DFT results

crystal & case & method & remark & core-level C 1s binding energy (from the vacuum level of the adsorbate-free surface, calibrated to one measured line) [eV] \\
\hline
amorphous SiO2 surface at a coverage of 4.1 OH per nm² & C atom (in C2H6NZr; bonded to 3 H and N; one of 2 alike) of the adsorbed product of the step O-H* + (O)2Zr(NMe2)2* → (O)3Zr(NMe2)* + HNMe2 (earlier: Zr(NMe2)4 binds at O-H and loses NMe2 as HNMe2, then the grafted group loses NMe2 as HNMe2 to another O-H), at a coverage of 0.69/nm² & HSE06 ΔSCF on r²SCAN+rVV10 geometries & its lab check passed, but had no case like this; one small patch, and a learned potential made the glass; the surface is metastable, as it has a lower form; the product may have lower forms & 291.49 \\